Zr at the Σ9 (221)[1-10] symmetric tilt grain boundary in fcc Cu, one solute atom per 0.77 nm² by r²SCAN (remark: only its sign was checked against measurements) -> Rice-Wang embrittlement energy per solute atom, signed negative for embrittlers and positive for cohesion enhancers, solute at its lowest-energy site on either fracture surface 0.27 eV, change in the Griffith work of interfacial separation due to the solute (most stable site on either fracture surface) 0.06 J m-2
B (interstitial) at the Al3Sc/TiN coincidence interface ((111)∥(111), Ti-terminated TiN), 0.87 nm² of interface per solute atom, surface cell ratio 1:4, relative rotation 0°, residual TiN strain -3.4% / -3.4% by PBEsol (remark: the same calculation in r2SCAN missed its lab check; an idealized interface, with no sites tried inside the TiN; the conductor would break within itself first) -> Rice-Wang ΔW_sep per solute, solute retained on the cleaved TiN surface (< 0 embrittling) -0.31 eV
hcp-Ru STGB (10-12)[1-210] with Al solute, one solute per 0.69 nm² of boundary area by r²SCAN (remark: only its sign was checked against measurements) -> Δ(2γ_int) per solute atom in the Rice-Wang model, solute in the as-cleaved position (negative = embrittling) -0.25 eV, segregation-induced change in ideal work of fracture per unit area, solute staying at its as-cleaved site -0.06 J m-2
bcc Mo Σ19 (116)[1-10] symmetric tilt grain boundary containing Al, one solute per 0.61 nm² of boundary area by RPBE (remark: only its sign in r2SCAN was checked against measurements) -> Rice-Wang embrittlement energy per solute atom, signed negative for embrittlers and positive for cohesion enhancers, solute at its lowest-energy site on either fracture surface -0.53 eV
C at the Ru(0001)/TiN(001) coincidence interface, 1.01 nm² of interface per solute atom, surface cell ratio 16:11, relative rotation 4.3°, residual TiN strain 3.1% / -0.2% by r²SCAN (remark: this method missed its lab check; an idealized interface, with no sites tried inside the TiN) -> ΔW_sep per solute atom (Rice-Wang), solute on the Ru fracture surface, negative for embrittlement -0.85 eV, ΔW_sep (solute on the Ru fracture surface) -0.13 J m-2
N in an interstitial site of the Σ3 (111)[1-10] symmetrical tilt boundary in CsCl-structured RhAl, one solute per 0.61 nm² of boundary area by RPBE (remark: not checked against measurements; the fracture surfaces are metastable) -> Rice-Wang embrittlement energy per solute atom, signed negative for embrittlers and positive for cohesion enhancers, solute at its lowest-energy site on either fracture surface -1.62 eV
Si at the coincidence interface of Cu(111) with Ta-terminated trigonal Ta2N(0001), one solute atom per 0.72 nm², matched at 13:9 surface cells, rotated by 13.9°, Ta2N strained by -1.2% and -1.2% by r²SCAN (remark: this method missed its lab check; an idealized interface, with no sites tried inside the Ta2N; the conductor would break within itself first) -> Rice-Wang ΔW_sep per solute, solute retained on the cleaved Ta2N surface (< 0 embrittling) 0.07 eV, change in Griffith work of interfacial separation due to the solute, per unit area, solute on the Ta2N free surface after cleavage 0.02 J m-2
Cu at the Mo(110)/Ru(0001) coincidence interface, interfacial solute density of one atom per 1.05 nm², 15:16 surface cells in coincidence at 24.7°, ruthenium layer strained by 3% and 0.9% by RPBE (remark: the same calculation in r2SCAN missed its lab check; an idealized interface, with no sites tried inside the Ru) -> ΔW_sep per solute atom (Rice-Wang), solute on the Mo fracture surface, negative for embrittlement -0.27 eV
S replacing W at the (114)[1-10] STGB in C11b WSi2, one solute per 0.82 nm² of boundary area by r²SCAN (remark: not checked against measurements; a lower, rearranged form isn't counted) -> Rice-Wang embrittlement energy per solute atom, signed negative for embrittlers and positive for cohesion enhancers, solute at its lowest-energy site on either fracture surface -2.84 eV, change in the Griffith work of interfacial separation due to the solute (most stable site on either fracture surface) -0.56 J m-2, surface binding energy of the solute with respect to a substitutional site in bulk WSi2, most stable site on either fracture surface, negative for binding -5.11 eV
solute Si at the Mo(110)/bcc-Ta(110) CSL heterointerface, interfacial solute density of one atom per 0.63 nm², 9:8 surface cells in coincidence at 19.5°, tantalum layer strained by 1.1% and 1.1% by RPBE (remark: the same calculation in r2SCAN missed its lab check; an idealized interface, with no sites tried inside the Ta; an atom of the conductor has entered the other material) -> ΔW_sep per solute atom (Rice-Wang), solute on the Ta fracture surface, negative for embrittlement -0.34 eV
indium at the coincidence-lattice interface of copper (111) with the nitrogen-terminated (0001) face of WC-type TaN, 0.66 nm² of interface per solute atom, surface cell ratio 4:3, relative rotation 30°, residual TaN strain -0.6% / -0.6% by RPBE (remark: the same calculation in r2SCAN missed its lab check; an idealized interface, with no sites tried inside the TaN; the fracture surfaces are metastable) -> Rice-Wang ΔW_sep per solute, solute retained on the cleaved TaN surface (< 0 embrittling) -1.17 eV
C at the coincidence interface of Mo(110) with Ti-terminated TiN(111), one solute atom per 0.98 nm², matched at 14:13 surface cells, rotated by 0.8°, TiN strained by 0.2% and -2.7% by r²SCAN (remark: this method missed its lab check; an idealized interface, with no sites tried inside the TiN) -> ΔW_sep per solute atom (Rice-Wang), solute on the Mo fracture surface, negative for embrittlement 0.74 eV, ΔW_sep (solute on the Mo fracture surface) 0.12 J m-2
F at the coincidence interface of Cu(111) with Ru(0001), one solute atom per 0.72 nm², matched at 13:12 surface cells, rotated by 16.1°, Ru strained by -2.7% and -2.7% by PBEsol (remark: the same calculation in r2SCAN missed its lab check; an idealized interface, with no sites tried inside the Ru; the conductor would break within itself first) -> ΔW_sep per solute atom (Rice-Wang), solute on the Ru fracture surface, negative for embrittlement -2.03 eV
Cl substituting for Al at the coincidence interface of Al3Sc(111) with O-terminated α-quartz SiO2(0001), one solute atom per 0.87 nm², matched at 3:4 surface cells, rotated by 30°, SiO2 strained by 1.7% and 1.7% by RPBE (remark: the same calculation in r2SCAN missed its lab check; an idealized interface, with no sites tried inside the SiO2; the partner has distorted; a lower structure may exist; a lower, rearranged form isn't counted; the conductor would break within itself first; the fracture surfaces are metastable; the bare oxygen-rich face may have a lower form) -> Rice-Wang ΔW_sep per solute, solute retained on the cleaved Al3Sc surface (< 0 embrittling) -0.37 eV
Si occupying an Al site at the coincidence-site-lattice Σ7 (321)[-111] symmetric tilt boundary in CsCl-type RuAl, one solute per 1.00 nm² of boundary area by r²SCAN (remark: not checked against measurements; the host has moments that may be an artifact) -> Rice-Wang embrittlement energy per solute atom, signed negative for embrittlers and positive for cohesion enhancers, solute at its lowest-energy site on either fracture surface 0.17 eV, change in the Griffith work of interfacial separation due to the solute (most stable site on either fracture surface) 0.03 J m-2, surface binding energy of the solute with respect to a substitutional site in bulk RuAl, most stable site on either fracture surface, negative for binding -0.07 eV
interstitial oxygen at the commensurate Ru(0001)/Al3Sc(111) interface, interfacial solute density of one atom per 0.87 nm², 3:13 surface cells in coincidence at 16.1°, ruthenium layer strained by 2.7% and 2.7% by r²SCAN (remark: this method missed its lab check; an idealized interface, with no sites tried inside the Ru; the conductor would break within itself first) -> ΔW_sep per solute atom (Rice-Wang), solute on the Ru fracture surface, negative for embrittlement 0.40 eV, ΔW_sep (solute on the Ru fracture surface) 0.07 J m-2
oxygen at the coincidence interface of rhodium (111) with silicon-terminated 3C-SiC(111), 0.75 nm² of interface per solute atom, surface cell ratio 4:3, relative rotation 30°, residual SiC strain 0.7% / 0.7% by PBEsol (remark: the same calculation in r2SCAN missed its lab check; an idealized interface, with no sites tried inside the SiC; the conductor would break within itself first) -> ΔW_sep per solute atom (Rice-Wang), solute on the Rh fracture surface, negative for embrittlement -1.83 eV
Cu on an Al site at the Σ9 (221)[1-10] symmetric tilt grain boundary of CsCl-structured NiAl, one solute per 0.74 nm² of boundary area by r²SCAN (remark: not checked against measurements; the cut leaves faces that lie above the crystal's plain ones) -> Rice-Wang embrittlement energy per solute atom, signed negative for embrittlers and positive for cohesion enhancers, solute at its lowest-energy site on either fracture surface -0.05 eV, change in the Griffith work of interfacial separation due to the solute (most stable site on either fracture surface) -0.01 J m-2, surface binding energy of the solute with respect to a substitutional site in bulk NiAl, most stable site on either fracture surface, negative for binding -0.17 eV
Si substituting for Cu at the (211) twin boundary in θ-CuAl2, one solute atom per 0.74 nm² by PBEsol (remark: not checked against measurements) -> Rice-Wang embrittlement energy per solute atom, signed negative for embrittlers and positive for cohesion enhancers, solute at its lowest-energy site on either fracture surface -0.58 eV
Co at the Σ5 symmetric tilt grain boundary with [001] tilt axis and (210) GB plane in bcc Nb, one solute per 0.98 nm² of boundary area by PBEsol (remark: only its sign in r2SCAN was checked against measurements; the two sides sheared, so it depends on the coverage) -> Rice-Wang embrittlement energy per solute atom, signed negative for embrittlers and positive for cohesion enhancers, solute at its lowest-energy site on either fracture surface 0.69 eV
fluorine interstitial at the coincident-site interface joining the tetragonal polymorph of WSi2(110) to the N-terminated TiN(111) face, 0.71 nm² of interface per solute atom, surface cell ratio 4:9, relative rotation 0.2°, residual TiN strain 1.2% / 0.4% by PBEsol (remark: the same calculation in r2SCAN missed its lab check; an idealized interface, with no sites tried inside the TiN) -> Rice-Wang ΔW_sep per solute, solute retained on the cleaved WSi2 surface (< 0 embrittling) -1.77 eV
B substituting for Si at the coincidence interface of Si-terminated NiSi2(111) with Ti-terminated TiN(111), 0.88 nm² of interface per solute atom, surface cell ratio 7:12, relative rotation 10.9°, residual TiN strain -2.8% / -2.8% by PBEsol (remark: the same calculation in r2SCAN missed its lab check; an idealized interface, with no sites tried inside the TiN; the conductor would break within itself first) -> Rice-Wang ΔW_sep per solute, solute retained on the cleaved TiN surface (< 0 embrittling) 0.88 eV
interstitial F at the Σ3 (112)[1-10] symmetric tilt grain boundary in fluorite CoSi2, one solute atom per 1.04 nm² by PBEsol (remark: not checked against measurements; the fracture surfaces are metastable) -> Rice-Wang embrittlement energy per solute atom, signed negative for embrittlers and positive for cohesion enhancers, solute at its lowest-energy site on either fracture surface -2.16 eV
Sn segregant at the Ti-terminated Cu(111)/TiN(111) coincidence interface, 0.66 nm² of interface per solute atom, surface cell ratio 4:3, relative rotation 30°, residual TiN strain -2.4% / -2.4% by r²SCAN (remark: this method missed its lab check; an idealized interface, with no sites tried inside the TiN; the conductor would break within itself first) -> ΔW_sep per solute atom (Rice-Wang), solute on the Cu fracture surface, negative for embrittlement -1.15 eV, ΔW_sep (solute on the Cu fracture surface) -0.28 J m-2
Cl substituting for Ti at the coincidence interface of C54 TiSi2(001) with Si-terminated 3C-SiC(111), one solute atom per 0.59 nm², matched at 3:7 surface cells, rotated by 10.7°, SiC strained by 1.6% and 1%, with a the shortest axis and c the longest by RPBE (remark: the same calculation in r2SCAN missed its lab check; an idealized interface, with no sites tried inside the SiC; the two sides sheared, so it depends on the coverage; includes a transfer of charge that parted faces wouldn't have) -> Rice-Wang ΔW_sep per solute, solute retained on the cleaved SiC surface (< 0 embrittling) -3.66 eV
W at the coincidence interface of Ru(0001) with β-Si3N4(0001), one solute atom per 1.58 nm², matched at 25:3 surface cells, rotated by 30°, Si3N4 strained by 2.6% and 2.6% by r²SCAN (remark: this method missed its lab check; an idealized interface, with no sites tried inside the Si3N4; may not be fully relaxed) -> ΔW_sep per solute atom (Rice-Wang), solute on the Ru fracture surface, negative for embrittlement 0.06 eV, ΔW_sep (solute on the Ru fracture surface) 0.01 J m-2
Si solute atom in the Σ9 (221)/[1-10] symmetric tilt GB of face-centred cubic Ir, one solute per 0.89 nm² of boundary area by r²SCAN (remark: only its sign was checked against measurements) -> Rice-Wang embrittlement energy per solute atom, signed negative for embrittlers and positive for cohesion enhancers, solute at its lowest-energy site on either fracture surface -0.94 eV, change in the Griffith work of interfacial separation due to the solute (most stable site on either fracture surface) -0.17 J m-2
interstitial H at the coincidence interface of C54 TiSi2(001) with Ru(0001), one solute atom per 0.79 nm², matched at 1:3 surface cells, rotated by 29.9°, Ru strained by 2% and 1.4%, with a the shortest axis and c the longest by PBEsol (remark: the same calculation in r2SCAN missed its lab check; an idealized interface, with no sites tried inside the Ru; the conductor would break within itself first) -> Rice-Wang ΔW_sep per solute, solute retained on the cleaved TiSi2 surface (< 0 embrittling) -0.55 eV
cobalt segregated at the Cu(111)∥C-terminated 3C-SiC(-1-1-1) coincidence interface, 0.72 nm² of interface per solute atom, surface cell ratio 13:9, relative rotation 13.9°, residual SiC strain -1.4% / -1.4% by PBEsol (remark: the same calculation in r2SCAN missed its lab check; an idealized interface, with no sites tried inside the SiC; includes a transfer of charge that parted faces wouldn't have) -> Rice-Wang ΔW_sep per solute, solute retained on the cleaved SiC surface (< 0 embrittling) -0.37 eV
Mg at the Σ11 (113)[1-10] symmetric tilt grain boundary of fcc Rh, one solute per 0.84 nm² of boundary area by r²SCAN (remark: only its sign was checked against measurements) -> Δ(2γ_int) per solute atom in the Rice-Wang model, solute in the as-cleaved position (negative = embrittling) -0.63 eV, segregation-induced change in ideal work of fracture per unit area, solute staying at its as-cleaved site -0.12 J m-2
H at the Σ5 (210)[001] symmetric tilt grain boundary in bcc W, one solute atom per 0.90 nm² by RPBE (remark: only its sign in r2SCAN was checked against measurements) -> Δ(2γ_int) per solute atom in the Rice-Wang model, solute in the as-cleaved position (negative = embrittling) -0.65 eV
P substituting for Co at the coincidence interface of Si-terminated CoSi2(111) with Ti(0001), interfacial solute density of one atom per 0.86 nm², 7:12 surface cells in coincidence at 10.9°, titanium layer strained by -2.2% and -2.2% by PBEsol (remark: the same calculation in r2SCAN missed its lab check; an idealized interface, with no sites tried inside the Ti; the partner has distorted; the fracture surfaces are metastable; the interface was relaxed in a higher electronic state; the conductor would break within itself first) -> Rice-Wang ΔW_sep per solute, solute retained on the cleaved CoSi2 surface (< 0 embrittling) -1.21 eV